{"compound": "GeSi2O6", "space_group": "C2", "system": "aluminum on the silicon site (Al_Si), 25% Al doping", "method": "PBE", "a-axis lattice constant [Å]": 8.869, "b-axis length [Å]": 5.112, "cell parameter along the c axis [Å]": 5.751, "mean dopant-site bond length (CN = 4) [Å]": 1.753, "change in average atomic volume [%]": 6.273}
{"compound": "Hf6Ta2TeSSe14", "system": "2D form", "method": "PBE", "a-axis lattice constant [Å]": 12.80, "b-axis length [Å]": 14.78, "geometric thickness (center to center of the outermost atoms) [Å]": 3.563}
{"compound": "W2Mo2S3Se5", "space_group": "P3m1", "system": "Cr substituting for Mo (site 1 of 2), 1 in 6", "method": "PBE+D3(BJ)", "remark": "doubtful", "a-axis lattice constant [Å]": 3.221, "cell parameter along the c axis [Å]": 24.97, "mean dopant-site bond length (CN = 6) [Å]": 2.386, "change in average atomic volume [%]": -0.680}
{"compound": "RbSmS2", "space_group": "R-3m", "measured": "a = 4.141, c = 22.86 Å (α-NaFeO2 type, X-ray diffraction)", "method": "PBEsol", "a-axis lattice constant [Å]": 4.136, "cell parameter along the c axis [Å]": 22.50, "mass density [g/cc]": 4.483, "⟨dNN⟩ [Å]": 2.924, "minimum interatomic distance [Å]": 2.793}
{"compound": "Cd2ZnS3", "space_group": "P3m1", "system": "magnesium on the cadmium site (Mg_Cd) (site 1 of 2), 1 out of 8", "method": "PBE", "a-axis lattice constant [Å]": 4.057, "cell parameter along the c axis [Å]": 10.01, "mean dopant-site bond length (CN = 4) [Å]": 2.458, "change in average atomic volume [%]": -1.060}
{"compound": "LiAsSe2", "space_group": "C2/m", "system": "phosphorus on the arsenic site (P_As), 1 out of 8", "method": "r²SCAN", "a-axis lattice constant [Å]": 7.887, "b-axis length [Å]": 7.956, "cell parameter along the c axis [Å]": 5.729, "mean dopant-site bond length (CN = 3) [Å]": 2.326, "change in average atomic volume [%]": -0.404}
{"compound": "HfSn4S7Se3", "space_group": "P1", "system": "tellurium on the selenium site (Te_Se) (site 1 of 3), 1 out of 6", "method": "PBE+D3(BJ)", "a-axis lattice constant [Å]": 3.715, "b-axis length [Å]": 8.689, "cell parameter along the c axis [Å]": 11.60, "mean dopant-site bond length (CN = 3) [Å]": 2.881, "change in average atomic volume [%]": 1.375}
{"compound": "Ta5NbC3N3", "space_group": "Amm2", "method": "r²SCAN", "a-axis lattice constant [Å]": 5.873, "b-axis length [Å]": 9.149, "cell parameter along the c axis [Å]": 5.273, "mass density [g/cc]": 12.61, "⟨dNN⟩ [Å]": 2.107, "minimum interatomic distance [Å]": 2.046}
{"compound": "WMoTe4", "space_group": "P-6m2", "system": "phosphorus on the tellurium site (P_Te) (next to 3 W), 1 out of 16", "method": "rev-vdW-DF2", "a-axis lattice constant [Å]": 3.524, "cell parameter along the c axis [Å]": 13.90, "mean dopant-site bond length (CN = 3) [Å]": 2.417, "change in average atomic volume [%]": -1.890}
{"compound": "Pb7S5Te2", "space_group": "P-1", "system": "copper on the lead site (Cu_Pb) (next to 5 S and 1 Te), 1 out of 14", "method": "PBEsol", "a-axis lattice constant [Å]": 4.244, "b-axis length [Å]": 7.398, "cell parameter along the c axis [Å]": 12.66, "mean dopant-site bond length (CN = 6) [Å]": 2.773, "change in average atomic volume [%]": -2.296}
{"compound": "La2Ti2O7", "space_group": "Cmc21", "system": "Y substituting for La (12-fold site), 1 in 8", "method": "PBEsol", "a-axis lattice constant [Å]": 3.856, "b-axis length [Å]": 25.42, "cell parameter along the c axis [Å]": 5.528, "mean dopant-site bond length (CN = 12) [Å]": 2.670, "change in average atomic volume [%]": -0.942}
{"compound": "NbSnS3Se", "space_group": "Cm", "method": "r2SCAN+D3(BJ)", "a-axis lattice constant [Å]": 13.41, "b-axis length [Å]": 3.595, "cell parameter along the c axis [Å]": 13.13, "mass density [g/cc]": 4.641, "⟨dNN⟩ [Å]": 2.476, "lattice parameter β (conventional cell) [degrees]": 119.1}
{"compound": "ScIn5N6", "space_group": "R3", "system": "C substituting for N (site 3 of 4), 1 in 12", "method": "r²SCAN", "a-axis lattice constant [Å]": 6.184, "cell parameter along the c axis [Å]": 16.93, "mean dopant-site bond length (CN = 4) [Å]": 2.200, "change in average atomic volume [%]": 0.876}
{"compound": "GaAlAsSb", "space_group": "P3m1", "system": "cadmium on the gallium site (Cd_Ga) (site 1 of 4), 1 out of 12", "method": "PBEsol", "a-axis lattice constant [Å]": 4.157, "cell parameter along the c axis [Å]": 27.65, "mean dopant-site bond length (CN = 4) [Å]": 2.683, "change in average atomic volume [%]": 0.486}
{"compound": "SnGe3C4", "space_group": "Pm", "system": "aluminum on the germanium site (Al_Ge) (site 1 of 3), 1 out of 12", "method": "PBE", "a-axis lattice constant [Å]": 5.769, "b-axis length [Å]": 3.332, "cell parameter along the c axis [Å]": 6.034, "mean dopant-site bond length (CN = 3) [Å]": 2.025, "change in average atomic volume [%]": 0.124}
{"compound": "GaAl2N3", "space_group": "Cm", "system": "germanium on the gallium site (Ge_Ga) (site 2 of 2), 1 out of 6", "method": "PBE", "a-axis lattice constant [Å]": 11.61, "b-axis length [Å]": 3.163, "cell parameter along the c axis [Å]": 7.524, "mean dopant-site bond length (CN = 4) [Å]": 1.986, "change in average atomic volume [%]": 1.096}